When vanadium (V, which isn't a vacancy) on In's site in bixbyite In2O3 in Ia-3 (charge +1, spin 1/2, on the In site with 6 O at a mean 2.19 Å, about C2 symmetry, nucleus: In with 6 O at 2.17 to 2.27 Å, 3.78 Å from the atom with the most spin, mean of 2 alike) is calculated with r2SCAN on HSE06 geometries, the ¹¹⁵In nuclear quadrupole coupling constant is 152 MHz and the local spin population from Voronoi analysis is 0.001 electrons.